First-principles data

Within PBEsol on HSE06 geometries, the complex formed by a substitutional Nb impurity at the Hf site and a substitutional Si impurity at the Hf site in monoclinic hafnium dioxide (P2_1/c) (charge -2, spin 1/2, about C1 symmetry, nucleus: Nb with 7 O at 2.09 to 2.30 Å, part of the defect and with the most spin) (remark: transition-metal guests' couplings missed their lab check; may be spin-contaminated; the orbital term is left out, and may be large) is found to have an axial ⁹³Nb hyperfine coupling b (A∥ = a + 2b) of 53.4 MHz.